Simulation summary

With HSE06+D3(BJ), we obtain for C2HgN2Se2 (P21/c) a formation energy of 0.41 eV per atom.

Calculations on Ti$_{6}$CuTe$_{2}$ (P$\bar{6}$2m, hexagonal) with r²SCAN yield a formation energy of -0.42 eV per atom.

With GGA-PBEsol, we obtain for PbZn$_{2}$SeTe$_{2}$ (P3m1, trigonal) a formation energy of -0.32 eV per atom.

With SevenNet-l3i5 (machine-learned potential), we obtain for Ta$_{3}$Si$_{5}$C$_{8}$ (P3m1, trigonal) a formation energy of -0.07 eV per atom.

Calculations on Pb3Nb2TiO9 (P-3m1) with GGA-PBEsol yield a formation energy of -2.17 eV per atom.

With vdW-DF-cx, we obtain for Na$_{4}$ZnBi$_{2}$ (R$\bar{3}$m, rhombohedral) (remark: doubtful: it includes the strain energy of another functional's geometry) a formation energy of -0.22 eV per atom.

With LDA, we obtain for TiV$_{3}$Co$_{4}$Ge$_{4}$ (Pm, monoclinic) (remark: doubtful: it includes the strain energy of another functional's geometry) a formation energy of -0.44 eV per atom.

Calculations on MgMn2B2 (I4/mmm) with RPA@PBEsol (remark: doubtful: it includes the strain energy of another functional's geometry) yield a formation energy of -0.10 eV per atom.

Experiment gives VB2 (P6/mmm) a formation enthalpy of -203.76 kJ/mol (298 K). Calculations on AlB2-type VB2 (P6/mmm) with LDA yield a formation energy of -0.81 eV per atom.

Calculations on KOsOBr4 (C2/m) with SevenNet-0 (machine-learned potential) (remark: doubtful: it includes the strain energy of another functional's geometry) yield a formation energy of -0.97 eV per atom.

Calculations on Rh$_{6}$SnPb (Cm, monoclinic) with HSE (remark: doubtful: it includes the strain energy of another functional's geometry) yield a formation energy of -0.26 eV per atom.

With MACE-MPA-0 (machine-learned potential), we obtain for In$_{3}$P$_{2}$Sb (I4/mmm, tetragonal) a formation energy of 0.06 eV per atom.